crystal	symmetry	system	functional	remark	result
the reaction Ru(cyclo[CH2CHCHCHCHCH])* → Ru* + cyclo[CH2CHCHCHCHCH]* on Ru(10-15)	-	-	RPBE//rev-vdW-DF2	this method puts whole depositions too far uphill	reaction energy (each species adsorbed separately) 0.06 eV
Cu(111) slab, initially bare, with H surface coverage of 1.5 atoms per square nanometre	-	reaction H(g) → H(surface), A = 0.66 nm² per surface cell	RPBE//r2SCAN+rVV10	r2SCAN+rVV10 missed its lab check	mean reaction energy (from zero up to this coverage) -2.34 eV
hexagonal BN	-	substitutional erbium on the boron site	HSE06 hybrid DFT	the host's gap may be too narrow; 4f levels left out	transition level above valence band (+1/0) 0.60 eV; transition level below conduction band (+1/0) 4.91 eV; transition level above valence band (0/-1) 5.12 eV; transition level below conduction band (0/-1) 0.39 eV
AgF₃Rb	#140	r2SCAN-relaxed structure	LAK + Boltzmann transport with a constant mean free path	not checked against measurements	transverse orbital magnetoresistance Δρ/ρ (averaged over three axes, with field times mean free path at 100 T nm) 1.3 %; transverse orbital magnetoresistance Δρ/ρ (averaged over three axes, with field times mean free path at 1000 T nm) 40 %; longitudinal orbital magnetoresistance Δρ/ρ (averaged over three axes, with field times mean free path at 100 T nm) 0.63 %; longitudinal orbital magnetoresistance Δρ/ρ (averaged over three axes, with field times mean free path at 1000 T nm) 13 %
amorphous InGaZnO₄ with a low mass density of 5.24 g cm⁻³	-	Zn atom (bonded to 3 O; 3.35 Å from the defect) at interstitial H (charge +1; as a hydroxyl; nearest metals In at 2.6 Å, Zn at 2.7 Å, Zn at 2.7 Å, Zn at 2.7 Å and Ga at 3.3 Å)	r2SCAN meta-GGA	not checked against measurements; a learned potential made the glass; without the cell's charged background, about 0.2 eV higher per unit of positive charge; with the core hole its sign may differ	initial-state Zn 1s binding-energy shift (relative to its element's mean in the defect-free film) 0.95 eV; initial-state Zn 1s binding-energy shift (relative to the same atom without the defect) 0.16 eV
AlH(acac) surface species on the (111) facet of Ir	-	acac: acetylacetonate	rev-vdW-DF2	-	net Bader charge on the adsorbate 1.18 e; work function change on adsorption (one adsorbate per 1.03 nm²) -1.58 eV; highest harmonic wavenumber of the adsorbate 3120 cm-1
Si₀.₅Ge₀.₅(100)-p(2×2) (clean, buckled dimers)	-	recoil ejection of Ge from the surface, kick 50° from the outward normal at a random open azimuth to the Ge atom, which has 2 Ge-Ge and 1 Ge-Si bonds to the surface and is outermost, 1.22 nm² cell at 0 K	r2SCAN molecular dynamics	not checked against measurements	threshold recoil energy 11.2 eV; ratio of the threshold recoil energy to the frozen-atom removal energy 2.05
a 4-layer stack of MoS2 in AbA CaC BcB CbC stacking	-	sites lettered from the bottom, anions in capitals	optB86b-vdW	not checked against measurements	spacing between the facing atomic planes of layers 1 and 2 (from the bottom) 3.037 Å; spacing between the facing atomic planes of layers 2 and 3 (from the bottom) 3.036 Å; spacing between the facing atomic planes of layers 3 and 4 (from the bottom) 3.059 Å
hydroxylated (0001) surface of α-Al₂O₃ at a bridging OH coverage of 15.3 nm⁻²	-	band of the bend of OH bonded to two Al (the 2nd highest in wavenumber of 3 such; 2 modes per cell) at the reacting site after the step O-H* + MoF6 → O-MoF5* + HF, A_cell = 1.4 nm²	r2SCAN+rVV10	such values missed their lab check in r2SCAN+rVV10; the product may have lower forms	harmonic wavenumber (intensity-weighted mean) 859 cm-1
CrB-type SrSi	Cmcm	axes c < a < b	RPBE + Boltzmann transport with electron-phonon scattering	the same calculation in r2SCAN missed its lab check on Hall coefficients for a constant mean free path; so anisotropic that a polycrystal's value can lie far from the mean; the functionals disagree on the Hall coefficient's sign	ordinary weak-field Hall coefficient at 295 K (negative if electron-like) (field along a) -16.4 ×10⁻¹⁰ m³/C; ordinary weak-field Hall coefficient at 295 K (negative if electron-like) (field along b) 13.9 ×10⁻¹⁰ m³/C; ordinary weak-field Hall coefficient at 295 K (negative if electron-like) (field along c) -1.02 ×10⁻¹⁰ m³/C; ordinary weak-field Hall coefficient at 295 K (negative if electron-like) (averaged over directions) -1.18 ×10⁻¹⁰ m³/C
porous low-k organosilicate glass (SiCOH) with two methyl groups per three Si atoms (simulated as Si₂₇C₁₈O₄₅H₅₄)	-	reaction Si-O + H2O → Si-OH + H-O of one molecule with one Si-O bond, single 1.61 Å bond picked for low TS energy, attacked Si 4-fold coordinated by O, leaving O 2-fold coordinated by Si, bond angle at that O 133°	rev-vdW-DF2 on r2SCAN+rVV10 geometries	barely checked against measurements; the glass is a bond-switching model; probably about 0.2 eV too low, to judge by coupled cluster on molecules	transition-state energy (relative to the free gas and the empty glass) 0.94 eV; activation barrier (from the molecule's lowest state beside the bond) 1.32 eV
vitreous SrTiO₃	-	reaction Ti-O + H2O → Ti-OH + H-O of one molecule with one Ti-O bond, one scissile bond (1.8 Å, chosen for a low TS), attacked Ti center bound to 5 O, leaving-group O to 1 Ti and 3 Sr at 100°, 100° and 106° to the scissile bond	transition-state theory on r2SCAN+rVV10	not checked against measurements; a learned potential made the glass; other bonds change too; may be several orders of magnitude too high; the search is unsure in glasses with a metal; rough, as the saddle's unstable mode wasn't resolved; the attacked bond doesn't fully break; a higher saddle may lie on the way; no tunnelling or back reaction	log10 of the rate per bond in s⁻¹ (in equilibrium with the gas at 1 bar, 25 °C) 8.0
Al(C₂H₅)₂F* → Al(C₂H₅)₂* + F* on Al/Ni-terminated NiAl(110)	-	-	r2SCAN+rVV10//rev-vdW-DF2	the same calculation in rev-vdW-DF2 missed its lab check; the top lies below the separated reactants or products	activation barrier from the adsorbed reactant 0.56 eV; energy of the transition state relative to the gas-phase reactant -1.12 eV
reaction Ru(acac)2* → Ru(CH3C(O)CC(CH3)O)(acac)* + H* on Al-terminated RuAl(100)	-	acac: acetylacetonate	RPBE//rev-vdW-DF2	this method puts whole depositions too far uphill	reaction energy (each species adsorbed separately) -0.15 eV
gaseous PtBr2⁺	-	doublet, cation of: platinum dibromide	ωB97M-V//ωB97X-D3(BJ)	a ground state's spin is unsure	electronic energy of the quartet relative to the doublet 0.02 eV
amorphous TiO₂ with 4.1 OH/nm²	-	reaction MoCl5 → MoCl4* + Cl* at a full inhibitor layer of butanethiol (bound by BuSH + OH* → C4H9S* + H2O; 2.7 per nm²), less one molecule per cell,, at a gas pressure of 10 Pa, in a 1.46 nm² simulation cell	transition-state theory on optB88-vdW//r2SCAN+rVV10	not checked against measurements; from a constrained structure, not a true saddle; one patch of a glass that a learned potential made; the product can fall back, so it assumes a further step that takes 1 s; the top may be a constrained point on the way into the layer; with estimated vibrations	log10 of the net rate per site in s⁻¹, ignoring competing reactions (250 °C) -2.9; log10 of the net rate per site in s⁻¹, ignoring competing reactions (400 °C) -3.7; log10 of the net rate per site in s⁻¹, ignoring competing reactions (550 °C) -5.6
gas-phase reaction Hf(NMe2)3(iPr-amd) → Hf(NMe2)3 + iPr-amd	-	iPr-amd: N,N'-diisopropylacetamidinato	a collision-limit estimate on r2SCAN-D4//PBE0-D3(BJ)	not checked against measurements	log10 of an upper bound on the high-pressure rate constant in s⁻¹ (200 °C) -27.8; log10 of an upper bound on the high-pressure rate constant in s⁻¹ (300 °C) -19.3; log10 of an upper bound on the high-pressure rate constant in s⁻¹ (400 °C) -13.2
amorphous Ga-Zn oxide (Ga:Zn = 2:1)	-	O atom (neighbours Ga at 1.90 Å (which has 4 O), Ga at 1.91 Å (3 O), Ga at 1.94 Å (4 O); 2.68 Å from the defect) at an O vacancy holding one H (charge 0; as H on metal; the missing O was bonded to 2 Ga and 1 Zn; nearest metals Zn at 1.9 Å, Ga at 2.0 Å, Ga at 2.5 Å, Ga at 2.7 Å and Ga at 3.2 Å)	r2SCAN meta-GGA	not checked against measurements; a learned potential made the glass; this form is never the stable one in HSE06	isotropic ¹⁷O hyperfine coupling -72.0 MHz; principal ¹⁷O hyperfine value (smallest in size) -58.0 MHz; principal ¹⁷O hyperfine value (middle in size) -58.0 MHz; principal ¹⁷O hyperfine value (largest in size) -101 MHz
gas-phase dissociative electron attachment e⁻ + (SiMe2O)3 → C5H15O3Si3 (SMILES C[Si]1O[Si](C)(C)O[Si](C)(C)O1) + CH3⁻	-	parent molecule: hexamethylcyclotrisiloxane	PBE0-D3(BJ)//ωB97X-D3(BJ)	not checked against measurements	thermochemical threshold energy at 0 K 4.03 eV
amorphous In-Ga-Zn oxide (In:Ga:Zn = 2:1:1)	-	O atom (bonded to 1 In and 3 Zn; 2.93 Å from the defect) at an O vacancy (charge 0; the missing O was bonded to 1 In, 1 Ga and 1 Zn; nearest metals Zn at 1.5 Å, Ga at 1.7 Å, In at 2.1 Å, Ga at 2.9 Å and Zn at 3.5 Å)	HSE06 on r2SCAN geometries	such values missed their lab check; a learned potential made the glass	quadrupole coupling C_Q of ¹⁷O -2.20 MHz
Si(110), with one H on each top Si atom	-	recoil ejection of H from the surface, kick along the outward normal to the H atom, which has 1 H-Si bond to the surface and is outermost, 1.25 nm² cell at 0 K	r2SCAN meta-GGA	Bader's method divides the host's own bonds unreliably	mean Bader charge of the Si bonded to it (before the kick) 0.54 e
the aqueous cleavage of the Si-O bond of Si(OSiH3)3-OH (a cluster model of SiO2) by HF with acetic acid	-	3 further explicit waters, etchant at 1 mol/L, its parts already together, associative path	ωB97M-V/SMD//B3LYP-D4	this method missed its lab check	electronic energy of the product complex relative to the separated reactants -58.0 kJ/mol
amorphous mixed oxide of indium, gallium and zinc in the atomic proportions 1:1:2	-	Zn atom (neighbours O at 1.88, 1.88, 2.00 and 2.30 Å; H at 1.72 Å; nearest metal In at 3.16 Å; 1.72 Å from the defect) at interstitial H (charge 0; as H on metal; nearest metals Zn at 1.7 Å, In at 1.8 Å, Zn at 2.7 Å, Ga at 3.3 Å and In at 3.4 Å)	HSE06 on r2SCAN geometries	a learned potential made the glass; the structure isn't a minimum in HSE06; the isotropic part lacks core polarization; this form is never the stable one in HSE06	isotropic ⁶⁷Zn hyperfine coupling -61.4 MHz; principal ⁶⁷Zn hyperfine value (smallest in size) -43.5 MHz; principal ⁶⁷Zn hyperfine value (middle in size) -63.7 MHz; principal ⁶⁷Zn hyperfine value (largest in size) -76.9 MHz
amorphous SiO₂ with 4.1 OH/nm²	-	WF6 adsorbed on a full inhibitor layer of acetic acid (bound by AcOH + OH* → C2H3O2* + H2O; 3.4 per nm²), less one molecule per cell,, at a gas pressure of 10 Pa, in a 1.45 nm² simulation cell	transition-state theory on HSE06-D3(BJ)//r2SCAN+rVV10	not checked against measurements; one patch of a glass that a learned potential made; the slab has a lower form; with estimated vibrations	log10 of the equilibrium fractional coverage by the intact molecule, ignoring reactions (400 °C) -9.3